DFT results

[r2SCAN+rVV10] AlN(0001) surface with 3/4 of the topmost Al atoms terminated by NH2 and the remaining 1/4 by NH3, F atom (no bond to the surface; accepting 3 H bonds from N) of reacted XeF2 (split into Xe (with no bond to the surface), F (with no bond to the surface) and F (on Al)), at a coverage of 1.00/nm² (remark: the slab has an unscreened polarization field; other products may be lower): closest H···acceptor contact distance in hydrogen bonds received from N–H groups = 1.49 angstrom, height along the surface normal, measured from the adsorbate-free slab's topmost heavy atom = 1.8 angstrom
[r2SCAN+rVV10] amorphous Al2O3 with 7.2 OH per nm², Cl atom (no bond to the surface; accepting 3 H bonds from O) of reacted SiMe3Cl (split into C3H9Si (on O) and Cl (with no bond to the surface)), coverage 0.90 per nm² (remark: one small patch, and a learned potential made the glass; the surface is metastable, as it has a lower form; other products may be lower): closest H···acceptor contact distance in hydrogen bonds received from O–H groups = 1.87 angstrom, height along the surface normal, measured from the adsorbate-free slab's topmost heavy atom = -0.6 angstrom
[r2SCAN+rVV10] NH2/NH-terminated β-Si3N4(0001) with 6.0 NH2 nm⁻² and 6.0 NH nm⁻², Br atom (no bond to the surface; accepting 4 H bonds from N) of reacted HBr (split into Br (with no bond to the surface) and H (on N)), at a coverage of 0.67/nm² (remark: other products may be lower): closest H···acceptor contact distance in hydrogen bonds received from N–H groups = 2.08 angstrom, height along the surface normal, measured from the adsorbate-free slab's topmost heavy atom = 2.0 angstrom